Calculated properties

Within HSE06 ΔSCF on r2SCAN+rVV10 geometries, an N atom (in C12H33N4Zr; bonded to 2 C and Zr; one of 3 alike) of reacted Zr(NEtMe)4 (turned into C12H33N4Zr (with H from the slab, on O)) on (0001) surface of β-Si3N4 with OH and NH coverages of 6.0 and 6.0 nm⁻² (adsorbed at a surface density of 0.67 × 10¹⁴ per cm²) (remark: its lab check passed, but had no case like this; the surface is metastable, as it has a lower form; other products may be lower) is found to have a N 1s core-level binding energy (CLBE, from the surface's pre-adsorption vacuum level, aligned to one measured peak) of 402.74 eV and a ΔBE(N 1s) vs. the substrate peak of -0.17 eV.